Simulation summary

compound  space group  system  theory  remark  result
hafnium diboride  P6/mmm  Mn diffusion by exchange with a vacancy, at a Hf lattice site with a paired Hf vacancy, rich limits bounded by the pure elements or by spontaneously forming vacancies, no competing compounds included  optB86b-vdW on r²SCAN geometries  the same calculation in r2SCAN missed its lab check; may not be converged with the cell's size; diffusion in real samples may be far faster  activation energy for diffusion including vacancy formation in the hafnium-rich limit 10.01 eV; activation energy for diffusion including vacancy formation in the boron-rich limit 6.89 eV
AlSc  Pm-3m  Na diffusion by exchange with a vacancy, at an Al lattice site with a paired Al vacancy, rich limits bounded by the pure elements or by spontaneously forming vacancies, no competing compounds included  r2SCAN  this method missed its lab check; the whole cell distorts, so it may depend on the cell's size; an upper bound; diffusion in real samples may be far faster  activation energy for diffusion including vacancy formation in the scandium-rich limit 3.38 eV; activation energy for diffusion including vacancy formation in the aluminum-rich limit 4.37 eV
cobalt disilicide  Fm-3m  K diffusion by exchange with a vacancy, at a Si lattice site with a paired Si vacancy, rich limits bounded by the pure elements or by spontaneously forming vacancies, no competing compounds included  optB86b-vdW on r²SCAN geometries  the same calculation in r2SCAN missed its lab check; an upper bound; diffusion in real samples may be far faster  activation energy for diffusion including vacancy formation in the cobalt-rich limit 1.19 eV; activation energy for diffusion including vacancy formation in the silicon-rich limit 1.86 eV
AlTa2C  P6_3/mmc  Sn diffusion by exchange with a vacancy, substitutional on the Al site, paired with V_Al  PBEsol on r²SCAN geometries  the same calculation in r2SCAN missed its lab check; diffusion in real samples may be far faster  equilibrium-vacancy diffusion activation energy with μ_Al set to bulk Al 3.41 eV
Al3Ru2  I4/mmm  Ni diffusion by exchange with a vacancy, at a Ru lattice site with a paired Ru vacancy, rich limits bounded by the pure elements or by spontaneously forming vacancies, no competing compounds included  optB86b-vdW on r²SCAN geometries  the same calculation in r2SCAN missed its lab check; an upper bound; diffusion in real samples may be far faster  activation energy for diffusion including vacancy formation in the ruthenium-rich limit 5.31 eV; activation energy for diffusion including vacancy formation in the aluminum-rich limit 3.64 eV
HfC  Fm-3m  Nb migration by the vacancy mechanism, on Hf's site, paired with a vacancy of Hf, rich limits set by the pure elements or spontaneous vacancies, ignoring other compounds  r2SCAN  this method missed its lab check; diffusion in real samples may be far faster  activation energy for diffusion including vacancy formation in the hafnium-rich limit 14.25 eV; activation energy for diffusion including vacancy formation in the carbon-rich limit 12.81 eV
ruthenium monosilicide  Pm-3m  Be diffusion by exchange with a vacancy, at a Si lattice site with a paired Si vacancy, rich limits bounded by the pure elements or by spontaneously forming vacancies, no competing compounds included  RPBE on r²SCAN geometries  the same calculation in r2SCAN missed its lab check; may not be converged with the cell's size; diffusion in real samples may be far faster  activation energy for diffusion including vacancy formation in the ruthenium-rich limit 2.09 eV; activation energy for diffusion including vacancy formation in the silicon-rich limit 2.56 eV
Ti2CN  I41/amd  V migration by the vacancy mechanism, an ordered alloy, on Ti's site, paired with a vacancy of Ti  PBEsol on r²SCAN geometries  the same calculation in r2SCAN missed its lab check; diffusion in real samples may be far faster  equilibrium-vacancy diffusion activation energy with μ_Ti set to bulk Ti 10.30 eV
nickel monoaluminide  Pm-3m  Sc diffusion by exchange with a vacancy, at a Ni lattice site with a paired Ni vacancy, rich limits bounded by the pure elements or by spontaneously forming vacancies, no competing compounds included  RPBE on r²SCAN geometries  the same calculation in r2SCAN missed its lab check; an upper bound; diffusion in real samples may be far faster  activation energy for diffusion including vacancy formation in the nickel-rich limit 3.31 eV; activation energy for diffusion including vacancy formation in the aluminum-rich limit 2.27 eV
vanadium aluminium carbide  P6_3/mmc  Y diffusion by exchange with a vacancy, substitutional on the Al site, paired with V_Al  r2SCAN  this method missed its lab check; an upper bound; diffusion in real samples may be far faster  equilibrium-vacancy diffusion activation energy with μ_Al set to bulk Al 3.48 eV
AlTi2N  P6_3/mmc  Ca diffusion by exchange with a vacancy, substitutional on the Al site, paired with V_Al  optB86b-vdW on r²SCAN geometries  the same calculation in r2SCAN missed its lab check; diffusion in real samples may be far faster  equilibrium-vacancy diffusion activation energy with μ_Al set to bulk Al 3.67 eV
molybdenum monocarbide  P-6m2  Ga diffusion by exchange with a vacancy, at a C lattice site with a paired C vacancy, rich limits bounded by the pure elements or by spontaneously forming vacancies, no competing compounds included  PBEsol on r²SCAN geometries  the same calculation in r2SCAN missed its lab check; diffusion in real samples may be far faster  activation energy for diffusion including vacancy formation in the molybdenum-rich limit 3.58 eV; activation energy for diffusion including vacancy formation in the carbon-rich limit 4.03 eV
W  Pm-3n  Hf migration by the vacancy mechanism, on W's site, paired with a vacancy of W  RPBE on r²SCAN geometries  the same calculation in r2SCAN missed its lab check on differences between solutes  activation energy for diffusion including vacancy formation, thermal equilibrium vacancies 6.43 eV; Q at fixed vacancy concentration 2.96 eV
Mo3Si  Pm-3n  Ga migration by the vacancy mechanism, on Mo's site, paired with a vacancy of Mo, rich limits set by the pure elements or spontaneous vacancies, ignoring other compounds  r2SCAN  this method missed its lab check; an upper bound; diffusion in real samples may be far faster  activation energy for diffusion including vacancy formation in the molybdenum-rich limit 4.00 eV; activation energy for diffusion including vacancy formation in the silicon-rich limit 3.56 eV
vanadium(III) nitride  P-6m2  Ga diffusion by exchange with a vacancy, at a V lattice site with a paired V vacancy, rich limits bounded by the pure elements or by spontaneously forming vacancies, no competing compounds included  RPBE on r²SCAN geometries  the same calculation in r2SCAN missed its lab check; a structure wasn't relaxed in its final electronic state; diffusion in real samples may be far faster  activation energy for diffusion including vacancy formation in the vanadium-rich limit 5.99 eV; activation energy for diffusion including vacancy formation in the nitrogen-rich limit 4.04 eV